Sc3Ni3SbAs2 in P-62m by DFT (PBE) → formation energy -0.92 eV per atom
rhombohedral PbF₃ in R3̄m, rhombohedral, spin polarization neglected by r2SCAN meta-GGA → formation energy -2.26 eV per atom
CsCu2Sb in I41/amd by HSEsol → formation energy -0.10 eV per atom
Co2AsO6 in Pnn2 by r²SCAN+U → formation energy -1.15 eV per atom
monoclinic LiCuPt₂O₆ in Cm, monoclinic by r2SCAN meta-GGA → formation energy -0.81 eV per atom
tetragonal Li₃Mn₂NiP₃ in P4/nmm, tetragonal by r2SCAN meta-GGA → formation energy -0.72 eV per atom
orthorhombic LuPd₂Si in Pnma, orthorhombic by r2SCAN meta-GGA → formation energy -0.99 eV per atom
tetragonal Ag₄TiTe₄ in I4̄2m, tetragonal by r²SCAN+rVV10 → formation energy -0.28 eV per atom
tetragonal BaCuSeF in P4/nmm, tetragonal by r2SCAN meta-GGA → formation energy -2.25 eV per atom
cubic HeFe₂F₆ in Fm3̄m, cubic by HSE06 hybrid DFT → formation energy -2.38 eV per atom
BeSbF5 in P21/c by r²SCAN+rVV10 → formation energy -2.91 eV per atom
BaThO3 in I4/mcm by r2SCAN meta-GGA → formation energy -3.60 eV per atom
cubic K₂CrCl₆ in Fm3̄m, cubic by r²SCAN+U → formation energy -1.60 eV per atom
rhombohedral Mg₉S₈F₂ in R3̄m, rhombohedral by DFT (PBE) → formation energy -1.73 eV per atom
orthorhombic MgV₂Ni₃Sb₃ in Imm2, orthorhombic by r2SCAN meta-GGA → formation energy -0.32 eV per atom
hexagonal CsNiF₃ by r2SCAN meta-GGA → formation energy -2.59 eV per atom
trigonal RbFeMo₂O₈ in P3̄m1, trigonal by r2SCAN meta-GGA → formation energy -2.08 eV per atom
rhombohedral NH₄MnAs₃S₆ in R3, rhombohedral by r2SCAN meta-GGA → formation energy -0.38 eV per atom
rhombohedral PdPtF₆ in R3̄, rhombohedral by DFT (PBE) → formation energy -1.28 eV per atom
orthorhombic YMnIn in Imma, orthorhombic by r2SCAN meta-GGA → formation energy -0.37 eV per atom
hexagonal CsTaF₆ in P6₃mc, hexagonal by DFT (PBE) → formation energy -3.26 eV per atom
rhombohedral BaTeO₃ in R3c, rhombohedral by r²SCAN+rVV10 → formation energy -2.12 eV per atom
orthorhombic TlHg₃O₂F₃ in Cmc2₁, orthorhombic by r²SCAN+rVV10 → formation energy -1.17 eV per atom
monoclinic AgCO₃ in C2/m, monoclinic by optB86b-vdW → formation energy -0.83 eV per atom